First-principles data

non-crystalline SiO2 with 4.1 surface OH groups per square nanometer, (benzene)(1,3-cyclohexadiene)ruthenium adsorbed on a full inhibitor layer of acetic acid (bound by AcOH + OH* → C2H3O2* + H2O; 3.4 per nm²), less one molecule per cell,, 1.45 nm² slab cell, gas phase at 10 Pa | transition-state theory on HSE06-D3(BJ)//r²SCAN+rVV10 (remark: not checked against measurements; one patch of a glass that a learned potential made; the slab has a lower form; with estimated vibrations) | common logarithm of the fraction of sites occupied by the intact molecule at equilibrium at 250 °C, disregarding reactions -7.1
W(110) (clean surface), acetylacetone (enol) adsorbed, 1.13 nm² slab cell, gas phase at 10 Pa | transition-state theory on rev-vdW-DF2//r²SCAN+rVV10 (remark: this method missed its lab check on desorption) | common logarithm of the fraction of sites occupied by the intact molecule at equilibrium at 250 °C, disregarding reactions 0.0
a-Si3N4 with 4.3 NH2/nm² and 4.3 NH/nm², MoO2Cl2 adsorbed on a full inhibitor layer of butanoic acid (bound by nPrCOOH + NH2* → C4H7O2* + NH3; 4.3 per nm²), less one molecule per cell,, 1.16 nm² slab cell, gas phase at 10 Pa | transition-state theory on HSE06-D3(BJ)//r²SCAN+rVV10 (remark: not checked against measurements; one patch of a glass that a learned potential made; the slab has a lower form; with estimated vibrations) | common logarithm of the fraction of sites occupied by the intact molecule at equilibrium at 400 °C, disregarding reactions -7.0
Ru(0001) (clean surface), bis(cyclopentadienyl)ruthenium adsorbed on a full inhibitor layer of aniline (bound by aniline → C6H6N* + ½ H2; 1.9 per nm²), less one molecule per cell,, 1.57 nm² slab cell, gas phase at 10 Pa | transition-state theory on optB88-vdW//r²SCAN+rVV10 (remark: not checked against measurements; with estimated vibrations) | common logarithm of the fraction of sites occupied by the intact molecule at equilibrium at 250 °C, disregarding reactions 0.0
non-crystalline Al2O3 with 7.2 surface OH groups per square nanometer, Mo(CO)6 adsorbed on a full inhibitor layer of butylamine (bound by BuNH2 + OH* → C4H10N* + H2O; 3.6 per nm²), 1.11 nm² slab cell, gas phase at 10 Pa | transition-state theory on rev-vdW-DF2//r²SCAN+rVV10 (remark: not checked against measurements; one patch of a glass that a learned potential made; the slab has a lower form; with estimated vibrations) | common logarithm of the fraction of sites occupied by the intact molecule at equilibrium at 250 °C, disregarding reactions -10.4